Simulation summary

Calculations on Nb₄AuCd (Cmmm) with r²SCAN yield a modulus of rigidity of 58 GPa and a tensile modulus of 156 GPa.
Calculations on Ag₂HgSnS₄ (P2/m) with HSE yield a theoretical bandgap of 0.0 eV. As measured, Ag2HgSnS4 (orthorhombic) has a band gap of 1.45 eV (77 K).
Calculations on ilmenite-type CaPbO₃ with r²SCANh yield a magnetic moment per atom of 0.0 μB/atom.
Calculations on K₂NbVF₆ (I4/m) with GGA-PBE yield a magnetic moment per atom of 0.0 μB/atom.
Calculations on U₃Pt₃Ga₈ (Imm2) with r²SCAN yield a V/N of 19 A^3/atom.
Calculations on Pt₅P₂ (C2/c) with GGA-PBE yield a modulus of rigidity of 24 GPa and a tensile modulus of 69 GPa.
Calculations on SbNS2F6 (C2/m) with r²SCAN+rVV10 yield a magnetic moment per atom of 0.0 μB/atom.
With r²SCAN, we obtain for Cs3Co2(ClO4)Cl6 (Cmm2) a calculated density of 3.37 g/cm3, a decomposition energy ΔE_d (compound minus competing phases) of 70 meV atom⁻¹ and an E_coh of 3.25 eV atom⁻¹.
Calculations on CrB-type ScSi (Cmcm) with GGA-PBE yield a bulk modulus B of 102 GPa.
Calculations on GdMgRh₂ (Fm3̄m) with GGA-PBE yield a largest atomic magnetic moment of 6.92 Bohr magnetons, a magnetic polarization J of 0.00 T, a magnitude of the spin polarisation of the Fermi-level density of states of 0.0 % and an energy by which FM order is favored over the best competing order of -2 meV per magnetic atom.
Calculations on SbI₃ (Pnma) with r²SCAN+rVV10 yield a calculated density of 5.01 g/cm3, a decomposition energy ΔE_d (compound minus competing phases) of 42 meV atom⁻¹ and an E_coh of 2.11 eV atom⁻¹. In experiments on SbI3 (R-3), the density is 4.92 g/cm³ (290 K) and the cohesive energy is 1.73 eV per atom (heats of formation).
With r²SCAN+rVV10, we obtain for V₂TeI₂ (P3̄m1) a formation energy per atom of -0.7 eV atom⁻¹.
Calculations on BaGeN₂ (Cmce) with r²SCAN+rVV10 yield a formation energy per atom of -0.8 eV atom⁻¹.
Calculations on K₂Cd₂InP₃ (Amm2) with HSEsol yield a theoretical E_g^dir of 1.25 eV, a calculated density of 3.42 g/cm3 and a decomposition energy ΔE_d (compound minus competing phases) of 132 meV atom⁻¹.
With r²SCAN, we obtain for Ba3Ti2O6(O2) (Cm) a theoretical E_g^dir of 2.17 eV.
Calculations on Cs₂PtAu₂(CN)₄ (C2/m) with r²SCANh yield a theoretical bandgap of 3.5 eV.
With r²SCAN, we obtain for CoS (P6₃mc) a calculated density of 4.21 g/cm3, a decomposition energy ΔE_d (compound minus competing phases) of 23 meV atom⁻¹ and an E_coh of 4.33 eV atom⁻¹. When CoS (P63/mmc) is measured, the density is 5.95 g/cm³ and the cohesive energy is 4.1 eV per atom.
With r²SCAN, we obtain for CrMnAs (P4/nmm) a magnetic moment per atom of 0.0 μB/atom.
With GGA-PBE, we obtain for Cs₂ReCl₆ (Fm3̄m) a formation energy per atom of -1.4 eV atom⁻¹.
With r²SCAN, we obtain for CsLiCd₃O₄ (Cm) a magnetic moment per atom of 0.0 μB/atom.
Calculations on Hf₉Mo₄Si (P6₃/mmc) with r²SCAN yield a magnetic moment per atom of 0.0 μB/atom.
Calculations on NiCuSi (P63/mmc) with r²SCAN yield a bulk modulus B of 194 GPa.
With r²SCAN+rVV10, we obtain for CsLi4Cl5 (P-4m2) a V/N of 23 A^3/atom.
With r²SCAN, we obtain for Ti₂Ru₄GaAs (P4/mmm) a bulk modulus B of 242 GPa.